Simulation summary

m-HfO$_2$, complex of a Sn substitutional on Hf and a Mg substitutional on Hf, charge -1, spin 1/2, about C1 symmetry, nucleus: O with 1 Hf at 2.17 Å, 1 Mg at 2.17 Å and 1 Sn at 2.21 Å, with the most spin / r2SCAN on HSE06 geometries (remark: this charge is never the stable one) / e²qQ/h for ¹⁷O: -12.8 MHz / N↑ − N↓ in the atom's Voronoi cell: 0.773 electrons
monoclinic ZrO2 [P21/c], Cl on O's site next to La on Zr's site, charge -1, spin 1/2, on the O site with 3 Zr at a mean 2.09 Å, about C1 symmetry, nucleus: O with 4 Zr at 2.13 to 2.23 Å, 2.13 Å from the atom with the most spin / r2SCAN on HSE06 geometries / e²qQ/h for ¹⁷O: -1.06 MHz / N↑ − N↓ in the atom's Voronoi cell: 0.038 electrons